Simulation summary

ZnLi$_{2}$SiSe$_{4}$ in Pc, #7 by r²SCAN → electron mass in the lightest direction 0.52 mₑ, electron mass in the heaviest direction 1.28 mₑ, density-of-states mass of the electrons 2.40 mₑ, electrons' distance to the next band at their edge 0.57 eV, electrons' least distance to the next band, among the states near their edge 0.00 eV, distance from the electrons' edge to the other spin's 0.00 eV
Sn$_{2}$Mg$_{3}$P$_{4}$Te in P1, #1 by r²SCAN → electron mass in the lightest direction 0.21 mₑ, electron mass in the heaviest direction 0.23 mₑ, density-of-states mass of the electrons 0.21 mₑ, electrons' distance to the next band at their edge 1.62 eV, electrons' least distance to the next band, among the states near their edge 1.39 eV, hole mass in the lightest direction 0.34 mₑ
Sr(OH)2·H2O in Cm by r2SCAN+rVV10 → electron mass in the lightest direction 0.47 mₑ, electron mass in the heaviest direction 0.50 mₑ, density-of-states mass of the electrons 0.48 mₑ, electrons' distance to the next band at their edge 3.52 eV, electrons' least distance to the next band, among the states near their edge 3.35 eV, hole mass in the lightest direction 4.95 mₑ
Ca$_{2}$PF in Pmmn, #59 by r²SCAN → electron mass in the lightest direction 0.24 mₑ, electron mass in the heaviest direction 5.42 mₑ, density-of-states mass of the electrons 0.61 mₑ, electrons' distance to the next band at their edge 0.31 eV, electrons' least distance to the next band, among the states near their edge 0.24 eV, distance from the electrons' edge to the other spin's 0.00 eV
BiCaLi in P-62m, #189 by a calculation of effective masses (r2SCAN on HSE06's structure, without spin-orbit coupling) → electron mass in the lightest direction 0.10 mₑ, electron mass in the heaviest direction 0.66 mₑ, density-of-states mass of the electrons 0.30 mₑ, electrons' distance to the next band at their edge 0.60 eV, electrons' least distance to the next band, among the states near their edge 0.53 eV, mean hole mass 0.46 mₑ
HgRb$_{2}$Te$_{2}$ in Ibam, #72 by r2SCAN+rVV10 → electron mass in the lightest direction 0.71 mₑ, electron mass in the heaviest direction 1.84 mₑ, density-of-states mass of the electrons 1.18 mₑ, electrons' distance to the next band at their edge 0.90 eV, electrons' least distance to the next band, among the states near their edge 0.70 eV, hole mass in the lightest direction 0.97 mₑ
Gd2OsO7 in Cmcm by r²SCAN → electron mass in the lightest direction 2.77 mₑ, density-of-states mass of the electrons 5.00 mₑ, electrons' distance to the next band at their edge 0.10 eV, electrons' least distance to the next band, among the states near their edge 0.07 eV, distance from the electrons' edge to the other spin's 0.00 eV, hole mass in the lightest direction 1.06 mₑ
BiCaO$_{2}$Br in I4mm, #107 by r2SCAN+rVV10 → electron mass in the lightest direction 0.29 mₑ, electron mass in the heaviest direction 1.51 mₑ, density-of-states mass of the electrons 0.50 mₑ, electrons' distance to the next band at their edge 3.42 eV, electrons' least distance to the next band, among the states near their edge 3.30 eV, hole mass in the lightest direction 1.97 mₑ